Simulation summary

* amorphous SiO2 surface bearing 4.1 OH groups per nm², reaction Mo(CO)6 → Mo(CO)5* + CO at a full inhibitor layer of 1,2,4-triazole (bound by triazole + OH* → C2H2N3* + H2O; 3.4 per nm²), 1.45 nm² cell, gas at 10 Pa: transition-state theory on ωB97M-V//r2SCAN+rVV10 (remark: not checked against measurements; one patch of a glass that a learned potential made; the slab has a lower form; with estimated vibrations) log10(r_net / s⁻¹) per site at 150 °C, competing reactions neglected -13.1, log10(r_net / s⁻¹) per site at 250 °C, competing reactions neglected -10.7, log10(r_net / s⁻¹) per site at 350 °C, competing reactions neglected -9.0
* one Ne atom on free-standing pristine monolayer 1T-PtSe2: HSE06-D3(BJ) on r2SCAN+rVV10 geometries (remark: r2SCAN+rVV10 missed its lab check on the few such cases measured; bonds of the sheet break open; may not be converged; partly strain, at r2SCAN+rVV10's lattice constant) potential energy at the permeation saddle point relative to infinite gas–sheet separation 6.10 eV, diffusion barrier through the sheet, starting from the physisorption site 6.14 eV
* 3C-SiC, substitutional Ca impurity at the C site: DFT-r2SCAN calcium Bader net charge at a total defect charge of +4 1.30 e, calcium Bader net charge at a total defect charge of +3 1.28 e, calcium Bader net charge at a total defect charge of +2 1.25 e, calcium Bader net charge at a total defect charge of +1 1.19 e, calcium Bader net charge at a total defect charge of 0 1.18 e
* gaseous GeEt3Cl, name: chlorotriethylgermane: binary-encounter-Bethe (BEB) theory on Hartree-Fock orbitals with an ωB97M-V threshold (remark: not checked against measurements) electron-impact total ionization cross section (TICS) at 10 eV 0.0906 Å², electron-impact total ionization cross section (TICS) at 12 eV 0.713 Å², electron-impact total ionization cross section (TICS) at 15 eV 2.81 Å², electron-impact total ionization cross section (TICS) at 20 eV 8.05 Å², electron-impact total ionization cross section (TICS) at 30 eV 15.7 Å², electron-impact total ionization cross section (TICS) at 50 eV 21.9 Å²
* reaction Ru(cymene)(chd)* → Ru(cyclo[C(C(CH3)2)CHCHC(CH3)CHCH])(chd)* + H* on Ru(0001) precovered with 10.1 H per nm², 1.59 nm² cell, chd: 1,3-cyclohexadiene, cymene: p-cymene: harmonic transition-state theory on RPBE//rev-vdW-DF2 (remark: the search may have missed a lower arrangement of the layer; may be too fast, as any rise to the separated fragments isn't counted; the reactant is unbound in this method, so this means little) log10 of the forward rate constant in s⁻¹ at 200 °C 8.2, log10 of the forward rate constant in s⁻¹ at 300 °C 9.0, log10 of the forward rate constant in s⁻¹ at 400 °C 9.6
* pseudomorphic In0.5Ga0.5As on InP(001), As atom (bonded to 1 Ga at 2.48 Å and 3 In at 2.62 to 2.63 Å; 0.8 Å into the In0.5Ga0.5As from the interface) in a stack: DFT-HSE06 (remark: one small model of the interface; the alloy is an ordered stand-in) ground-state As partial charge from intrinsic atomic orbitals -0.22 e
* gaseous PbF, name: lead monofluoride: r2SCAN-D4//ωB97X-D3(BJ) (remark: not checked against measurements) VIE 7.65 eV, adiabatic ionisation energy 7.59 eV, electron affinity (vertical) 0.98 eV, adiabatic electron affinity Eea 1.07 eV, vertical detachment energy of the anion 1.12 eV
* self-trapped-hole peroxide state (q = +2) in a-In-Ga-Zn-O with In:Ga:Zn = 3:2:1, mean over sites at the top of the valence band, Fermi level at the conduction band minimum, against the perfect film: DFT-r2SCAN (remark: a learned potential made the glass; not checked against measurements, and a related check on crystals missed) E_f (q = +2) 2.73 eV
* Al at the Σ27 (115)[1-10] symmetric tilt grain boundary in fcc Cu, substituting for Cu, 1.0 solute atoms per nm²: LAK + Landauer transport (remark: the same calculation in r2SCAN missed its lab check on pure metals' clean boundaries; may depend on the cell's size; may not be converged; the boundary changed form in its last relaxation) increase in resistance-area product over the clean boundary 0.015 fΩ m², RA product 0.140 fΩ m², average electron reflection coefficient 13.6 %, Landauer–Büttiker conductance per unit area 0.9735 ×10¹⁵ S/m²
* La-doped wurtzite GaN with La on 8.33% of cation sites, (0001) film at +3% biaxial strain, one quasi-random Ga44La4N48 cell, lowest unconstrained path found for polarization reversal in 48 formula units: DFT-PBEsol (remark: not checked against measurements) barrier height for polarization switching 71.7 meV per formula unit
* the gas-phase dissociative electron attachment e⁻ + 1,3-C4F6 → CF2CFCFCF⁻ + F, parent molecule: hexafluoro-1,3-butadiene: PBE0-D3(BJ)//ωB97X-D3(BJ) (remark: not checked against measurements) thermochemical reaction threshold ΔE(0 K) 2.95 eV
* intrinsic stacking fault lying in the (111) plane of random substitutional fcc Ag0.833Mg0.167, without segregation: RPBE on r2SCAN geometries (remark: the same calculation in r2SCAN missed its lab check) stacking fault energy 6.0 mJ/m²
* Al(N(CH3)2)(acac)* → Al(N(CH3)2)* + acac* on Al/Ni-terminated NiAl(110), acac: acetylacetonate: harmonic transition-state theory on optB88-vdW//rev-vdW-DF2 (remark: the same calculation in rev-vdW-DF2 missed its lab check on barriers) log10 of the forward rate constant in s⁻¹ at 200 °C -4.5, log10 of the forward rate constant in s⁻¹ at 300 °C -1.1, log10 of the forward rate constant in s⁻¹ at 400 °C 1.3, lg(k_rev/s⁻¹) at 300 °C, site-normalised, unit coverages 10.0
* bcc Mo(110) with one surface Mo vacancy per cell, 112 Å² surface cell: r2SCAN + Boltzmann transport (remark: this method missed its lab check) diffuse scattering fraction 1 - p (0 for specular scattering) 0.440, current-direction-averaged slope of film resistivity versus inverse thickness per surface, thick-film limit 4.64 μΩ cm nm, dρ/d(1/t) per surface in the thick-film limit, J ∥ [001] 5.20 μΩ cm nm, dρ/d(1/t) per surface in the thick-film limit, J ∥ [1-10] 4.08 μΩ cm nm, diffuse scattering cross section per defect 37.6 Å², Δ(ρd) at 1 defect/nm², relative to the clean surface 3.96 μΩ cm nm
* W (Im-3m, #229), P randomly substituted for W, 6.0 per 100 lattice sites: DFT-PBEsol typical nearest-neighbor distance d(P–P) 3.41 Å, typical distance d(P–W) to the closest W atom 2.60 Å, typical nearest-neighbor distance d(W–W) 2.70 Å
* iridium silicide (IrSi) (Pnma, #62), missing Ir atom: DFT-r2SCAN (remark: not checked against measurements; the perfect crystal would probably distort at 0 K; a lower path may exist; the crystal distorts easily, so it may depend on the cell; an unusually small prefactor, for which the harmonic approximation is untested) attempt frequency for hops along the b axis (Vineyard theory) 0.0057 THz
* gas-phase dissociation MoO2Cl2(SMe2) → MoO2Cl(SMe2) + Cl: B2GP-PLYP-D3(BJ)//ωB97X-D3(BJ) (remark: not checked against measurements) bond dissociation energy (BDE) at 0 K 3.56 eV
* an isolated pair of neutral Y and La atoms, lowest electronic state found, relative to the separate atoms: scalar-relativistic CCSD(T) (remark: not checked against measurements) E_int at R = 1.5 Å 39.99 eV, E_int at R = 1.6 Å 27.03 eV, E_int at R = 1.8 Å 11.87 eV, E_int at R = 2 Å 4.107 eV, E_int at R = 2.2 Å 0.524 eV, E_int at R = 2.4 Å -0.900 eV
* cobalt silicide (CoSi2) (Fm-3m, #225), substitutional Na impurity at the Co site: DFT-r2SCAN (remark: not checked against measurements) Na impurity formation energy, referenced to bulk Na and bulk Co 4.74 eV
* (10-10) slab in vacuum with 6 cation layers cleaved from bulk wurtzite ZnO (space group P6_3mc), 2×1 cell, bare: r2SCAN+rVV10 (remark: not checked against measurements) polar displacement in the middle of the film as a fraction of the bulk value, along the bulk displacement direction 101 %, in-plane polar displacement of cations relative to anions at the film centre (magnitude) 0.629 Å, abs. OOP polar displacement, cations vs. anions, film center 0.001 Å
* F⁻-induced Si–N bond scission in Si(NH2)2F-NHSiH3 (a cluster representing silicon nitride) in water, 4 further explicit waters, etchant at 1 mol/L, associative path: ωB97M-V/SMD//B3LYP-D4 (remark: this method missed its lab check; probably overstates the barrier, as another protonated group would leave first; ωB97M-V's Si-N barriers are far below those from measured etch rates) Δ‡G at 25 °C (greatest increase from the reactants or any preceding local minimum) 76.8 kJ/mol, common logarithm of the transition-state theory (TST) rate per bond per second in 1 molar etchant at 25 °C -0.7
* SiI2 transfer from adsorbed cyclo[CH(SiI2)CHCHCHCH] to the Si-terminated C49-TiSi2(021) surface (axes a < c < b) to leave adsorbed Cp: r2SCAN+rVV10//rev-vdW-DF2 (remark: the same calculation in rev-vdW-DF2 missed its lab check) transition-state energy relative to the adsorbed reactant 1.42 eV
* gaseous InHEt, name: ethylhydridoindium: PBE0-D3(BJ)//ωB97X-D3(BJ) (remark: not checked against measurements) VIE 7.04 eV, adiabatic ionisation energy 6.12 eV, electron affinity (vertical) 0.79 eV, adiabatic electron affinity Eea 1.22 eV, vertical detachment energy of the anion 1.46 eV
* gaseous B(allyl)Cl2⁻, doublet, anion of: (allyl)dichloroborane: ωB97X-D3(BJ) shortest B–C bond length (central atom to ligand) 1.639 Å, longest center-to-ligand B–C distance 2.086 Å, shortest B–Cl bond length (central atom to ligand) 1.897 Å, longest center-to-ligand B–Cl distance 1.904 Å, θ(Cl–B–Cl) 109 °, smallest Cl-B-allyl angle 115 degrees
* gaseous AsO2, name: arsenic dioxide: ωB97X-D3(BJ) zero-point vibrational energy (ZPVE) 0.131 eV
* o-HfO2 (Pca2_1, #29), interstitial Pd atom: G0W0 from r2SCAN + r2SCAN relaxation energies (remark: a lower state may be missing; less sure for a partly filled d or f shell; an unsure finite-size correction; the host's gap may be too narrow; not converged with the cell's size; not checked against measurements) transition level ε(+4/+2) measured from the VBM 1.16 eV
* substrate-free ZrO2 film 6 cation layers thick, cut parallel to the (010) plane of the non-polar Pbcn crystal, indexed on a 5.0 × 5.6 × 5.2 Å cell, bare: PBEsol on r2SCAN+rVV10 geometries (remark: not checked against measurements) parent-crystal ΔE vs. bulk monoclinic (P21/c) 159.5 meV per cation
* fluorine substituting for oxygen in amorphous InGaZnO4 with a low density of 4.75 g/cm³, at an O site originally bonded to Ga at 1.88 Å, In at 2.10 Å, In at 2.22 Å, Zn at 2.47 Å: DFT-r2SCAN (remark: a learned potential made the glass; not checked against measurements; one site in one model; may include the glass's own relaxation; in a larger cell the conduction band may take its electrons) transition level ε(+1/-1) measured down from the CBM -0.57 eV
* Si0.5Ge0.5(100)-(2×1) with one H per dimer atom, etch step (*Si)2GeF2 + HF(g) → (*Si)GeF3 + *SiH (HF breaking the Ge-Si back bond; once the site has reacted with 1 HF), at a site where one Ge atom starts bonded to F at 1.74, F at 1.76, Si at 2.39, Si at 2.39 Å, 1.22 nm² cell: HSE06-D3(BJ)//r2SCAN+rVV10 (remark: not checked against measurements; one random arrangement of the alloy) ΔE_ads before reaction (negative if bound) -0.39 eV, reaction energy relative to the separated reactants -0.12 eV
* polar Pca2₁ phase of ZrO2 with 6.25 cat.% Ti, (111) film at +2% biaxial strain, one quasi-random Zr30Ti2O64 cell, uniform polarization reversal with oxygen crossing the cation planes, through Pbcm: DFT-r2SCAN (remark: not checked against measurements) barrier height for polarization switching 162.9 meV per formula unit, end-point energy difference of the switching path (final minus initial) at fixed dopant arrangement 6.7 meV per formula unit, spontaneous polarisation along c, taken as half the switched charge 77.1 μC cm⁻²
* 2H-MoS2, substitutional Er impurity at the Mo site: DD-RSH-CAM shortest Er–S bond length, q = -1 2.56 Å, Er off-site displacement, q = -1 0.02 Å, shortest Er–S bond length, q = -2 2.56 Å, Er off-site displacement, q = -2 0.01 Å, shortest Er–S bond length, q = -3 2.57 Å, Er off-site displacement, q = -3 0.01 Å
* isolated neutral Rb–Zr atom pair, lowest electronic state found, head-on collision, by centre-of-mass energy: scalar-relativistic PBE0 (remark: not checked against measurements) minimum approach distance at an energy of 1 eV 2.335 Å, minimum approach distance at an energy of 3 eV 2.086 Å, minimum approach distance at an energy of 10 eV 1.787 Å, minimum approach distance at an energy of 30 eV 1.499 Å, minimum approach distance at an energy of 100 eV 1.180 Å, minimum approach distance at an energy of 300 eV 0.903 Å